Calculated properties

monoclinic palladium niobium sulfide PdNb2S6 (space group No. 12)
functional: rVV10
mean density of states in a window of roughly ±0.4 eV centred on EF: 0.176 states/eV per atom

In6ReO12 (space group R-3), neutral H interstitial, 38-atom cell, from the pure elements
functional: MACE-MPA-0 (machine-learned potential)
ΔEf: 0.0 eV

trigonal calcium copper zinc phosphide Ca3Cu2Zn2P4 (space group No. 164), H_i^0, 44-atom host supercell, chemical potentials taken from the elemental phases
functional: r²SCAN
remark: doubtful
ΔEf: 0.6 eV

tetragonal yttrium rhodium arsenide YRh2As2 (space group No. 129), (100) surface plane, d_slab = 4.2 Å
functional: MS1
vacuum work function: 4.2 eV